Computed values

Calculations on F2 O1 (Pnma) with DFT-LDA yield a conduction-band effective mass of 2.24 m_e.